Within r2SCAN+rVV10, Mo4S2AsTe5 [Cm] (middle pair) is found to have a shortest distance between the two As atoms of 4.206 Å.
Within r2SCAN+D3(BJ), ordered Hf6AsS9.5Se1.5 [P1] (far pair) is found to have a shortest distance between the two As atoms of 6.076 Å.
Within DFT (PBEsol), Sn3ZrAsTe7 [Cm] (far pair) is found to have a shortest distance between the two As atoms of 6.710 Å.
Sn2Ti2AsSe7 [Cm] (close pair) was studied in PBE+D3(BJ), where its shortest distance between the two As atoms equals 2.514 Å.